Simulation summary

When the GaAs/Ge<sub>0.96875</sub>Si<sub>0.03125</sub> heterojunction on GaAs(110) is calculated with HSE06 + spin-orbit coupling (remark: this method failed a lab check: barrier for electrons), the electron barrier from the first layer into the second is -0.017 eV.

When CuAl deposited on β-Ga<sub>2</sub>O<sub>3</sub>(100) is calculated with r2SCAN, the interface energy is -2.13 J/m².

When La deposited on O-terminated diamond(111) is calculated with r2SCAN with HSE06 band edges (remark: this method failed its lab check), the electron barrier is 4.36 eV and the hole barrier is 0.94 eV.

When β-Al0.5Ga1.5O3/β-Al1.25Ga0.75O3 on β-Al0.5Ga1.5O3(001) is calculated with a dielectric-dependent hybrid + spin-orbit coupling (remark: this method failed a lab check: barrier for holes), the hole barrier from the first layer into the second is 0.185 eV.

We ran r2SCAN+rVV10 on Sb(0001)/X2 oxyorthosilicate-structured Y<sub>2</sub>SiO<sub>5</sub>(001) (remark: this method failed a lab check: a work of adhesion's change between two substrates) and found that its work of separation is 0.42 J/m², its work of adhesion (at most twice the metal's surface energy) is 0.42 J/m² and its contact angle is 67 degrees.

We ran r2SCAN on Al<sub>2</sub>O<sub>3</sub> with a crystalline TiZr overlayer, with 2 interfacial O atoms per nm² (remark: a learned potential made the glass; this method failed its lab check) and found that its effective work function is 3.545 eV.

When Hf<sub>5</sub>Te<sub>4</sub>(110) deposited on Ir(100) is calculated with r2SCAN+rVV10, the work of separation is 3.03 J/m², the shortest distance across is 2.56 Å and the contact potential is -2.14 eV.

We ran r2SCAN with HSE06 band edges on La2Sb on Ga2AsP(001) (remark: this method failed its lab check) and found that its electron barrier is 0.75 eV and its hole barrier is 1.06 eV.

We ran r2SCAN with HSE06 band edges on MgRh deposited on GaAs(100) (remark: this method failed its lab check) and found that its electron barrier is 0.76 eV and its hole barrier is 0.46 eV.

We ran r2SCAN+rVV10 on Ta<sub>2</sub>AlC(0001) deposited on PbSe(100) (remark: this method failed a lab check: work of separation) and found that its work of separation is 2.77 J/m².

We ran r2SCAN with HSE06 band edges on PdIn deposited on diamond(100) (remark: this method failed its lab check) and found that its electron barrier is 4.45 eV and its hole barrier is 0.85 eV.

When RuAl(110) deposited on MgAl<sub>2</sub>O<sub>4</sub>(110) is calculated with r2SCAN+rVV10 (remark: this method failed a lab check: work of separation), the work of separation is 1.35 J/m².